Calculated properties

[DFT (r2SCAN)] Ga7 N1 P6 [I-4m2]: theoretical density = 4.348 g/cm3, mean NN distance = 2.288 Å, a = 3.771 Å, c-axis length = 36.96 Å, mean P-site bond distance (CN = 4) = 2.338 Å
[hybrid DFT (HSE06)] Ga1 I4 In2 Na1 [P2/m]: theoretical bandgap energy = 1.9 eV
[DFT (r2SCAN)] Cu1 Nb2 Sb3 [P-4m2]: elastic modulus C33 = 237.7 GPa, elastic modulus C44 = 82.36 GPa, isotropic Poisson ratio (VRH) = 0.244, polycrystalline longitudinal sound velocity = 5.220 km s⁻¹, isotropic aggregate V_S = 3.039 km s⁻¹, elastic-constant Debye temperature T_D = 370.9 K
[DFT (LDA)] In3Ga2Al2P7 [I-4m2]: average electron effective mass = 0.30 m0
[CHGNet 0.3.0+D3(BJ) (machine-learned potential)] MgCdS2 [P3m1], -3% uniaxial strain along [1-100], other dimensions held: E_strained − E_unstrained = 5.001 meV atom⁻¹, uniaxial normal stress (compression negative) = -2.138 GPa
[DFT (LDA)] In1 Ti3 Zn2 [P4/mmm]: theoretical bandgap energy = 0.0 eV
[PET-OMAD-S+D3(BJ) (machine-learned potential)] Be1 Te2 Zn1 [P3m1] (remark: without LO-TO splitting): highest-frequency Γ mode without LO–TO splitting = 475 cm^-1
[PET-OMat-S+D3(BJ) (machine-learned potential)] Ge1 O3 Zn1 [Amm2], under uniaxial strain of +2.4% in the [010] direction: volume per atom = 15 Å³/atom
[DFT (PBEsol)] Mo2 Nb3 Ta2 [R-3m]: minimum optical phonon frequency ω_min at the Γ point (imaginary modes negative) = 116.1 cm^-1, ρ_ab (phonon-limited, 300 K) = 12.55 μΩ cm, c-axis resistivity due to electron-phonon scattering at room temperature = 13.76 μΩ cm, λ_e-ph = 0.587, electron mean free path at room temperature = 5.872 nm
[DFT (PBEsol)] BaScAgS2Se [Cmcm]: isotropic aggregate V_S = 1.807 km s⁻¹, elastic-constant Debye temperature T_D = 213.1 K
[DFT (r2SCAN)] Mn3 N1 Pt1 [P-4m2]: total magnetic moment per atom = 0.0 μB per atom
[PET-OMat-S (machine-learned potential)] Al1 As3 Ga4 N2 [R3m], (0001)-plane biaxial strain: +1%: E_strained − E_unstrained = 1.717 meV atom⁻¹, mean biaxial stress (tension positive) = 1.451 GPa